With HSE06 (relaxed in HSE06), we obtain for V_O containing one H in amorphous In_2Ga_1Zn_2O_x (Fermi level at Ec, μ referenced to ½E[O2] and ½E[H2]) (remark: a learned potential made the glass; not checked against measurements; some of its traps are shallow in r2SCAN, and may ionise in a larger cell) a standard deviation of the site-dependent formation energy for the charge state q = -1 of 0.49 eV.
Calculations on an O atom (bonded to 3 Hf at 2.15 to 2.21 Å and 1 Ti at 2.21 Å; 2.2 Å into the amorphous HfO2 from the electrode's outer plane) in a stack of amorphous HfO2 sandwiched between TiN(001) electrodes with PBEsol ΔSCF on r²SCAN geometries (remark: atoms' shifts narrowly missed their lab check; one small model of the interface; the stack has a lower, rebuilt form; the oxide's binding energies are probably too high) yield an O 1s CEBE (zero at EF, scale calibrated to one measured line) of 531.47 eV.
With RPBE-D3//r²SCAN+rVV10, we obtain for trisilylamine adsorbed on bare monoclinic HfO2(-111) (associative (non-dissociative) adsorption at 0.76 nm⁻²) (remark: not checked against measurements; at best metastable, as a reacted form is lower in r2SCAN+rVV10) an adsorption energy (negative if bound) of -1.28 eV.
With optB88-vdW//rev-vdW-DF2, we obtain for the decomposition of surface-bound C2H4 to surface-bound CH2CH and hydrogen adatom on Rh(111) (remark: not checked against measurements) a ΔE_rxn (species adsorbed separately) of 0.08 eV.